According to rev-vdW-DF2, ScGeSbSe4 [Cm] has a V/N of 24.8 Å³/atom.
According to MACE-MPA-0 (machine-learned potential), tin lead oxide (SnPb5O8) [P4_22_12] has a V/N of 19.1 Å³/atom.
At the LDA (VWN) level, TiTaRu2 [Fm-3m] shows a Fermi velocity averaged over the Fermi surface of 3.368 10⁵ m/s.
At the DFT (PBEsol) level, the (110) surface plane of Ti-Co-Al compound TiCo2Al [P4/mmm] (film 6.2 angstroms in thickness) (remark: doubtful) shows a density of electronic states g(E) within roughly 0.2 eV on either side of the Fermi level of 0.590 states/eV per atom.
At the r2SCAN meta-GGA level, the (001) surface plane of ferruccite (NaBF4) [Cmcm] (film 10.4 angstroms in thickness) shows a calculated minimum vertical band gap of 9.163 eV.
According to DFT (PBE), the (010) surface plane of Al6P4SbAs [Cm] (film 17.9 angstroms in thickness) has a calculated minimum vertical band gap of 1.076 eV.
According to MACE-MPA-0 (machine-learned potential), Vac_V (q = 0) in hafnium vanadium hydride (HfVH4) [R-3m] (supercell size: 24 atoms, reference: pure elements) has a defect formation enthalpy ΔHf of 0.87 eV.
According to PET-OMAD-S (machine-learned potential), the (110) surface plane of Heusler LiAg2Sn [Fm-3m] (film 4.6 angstroms in thickness) has a specific surface energy of 0.68 J/m².
At the DFT (PBEsol) level, a neutral Si vacancy (site 5 of 8) in HfTiTa2Si8 [Pm] (24-atom cell, from the pure elements) (remark: doubtful: it includes the strain energy of another functional's geometry) shows a defect formation enthalpy ΔHf of 0.15 eV.
At the DFT (PBE) level, Hf_W in WGeSi [I4mm] (substituted fraction x = 1/9) shows a density of electronic states g(E) within roughly 0.4 eV on either side of the Fermi level of 0.257 states/eV per atom.
At the DFT (PBE) level, V_Cd (q = 0) (next to 2 S and 2 Te) in Cd2Zn4S3Te3 [Cm] (36-atom supercell) shows a calculated maximum gap around the Fermi energy of 0.595 eV and a calculated HOMO-LUMO energy gap ΔEHL of 0.595 eV.
At the DFT (PBEsol) level, half-Heusler HfPtGe [F-43m] shows a formation enthalpy of -0.99 eV per atom.
At the DFT (PBEsol) level, the (101) surface plane of barium cobalt arsenide (BaCo2As2) [I4/mmm] (film 3.7 angstroms in thickness) shows a specific surface energy of 1.12 J/m².
At the PET-OMat-S (machine-learned potential) level, WTiO4 [Imm2] shows a V/N of 18.9 Å³/atom.
According to DFT (PBEsol), V_Ni (q = 0) in Ti-Ni-Al compound TiNi2Al [Fm-3m] (32-atom supercell) has an average outward displacement of the defect's nearest neighbors of -0.047 Å and a max. displacement of host atoms of 0.084 Å.
At the DFT (PBEsol) level, the (100) surface plane of Th-Ni compound ThNi [Pnma] (film 13.9 angstroms in thickness) shows a work function φ of 2.80 eV.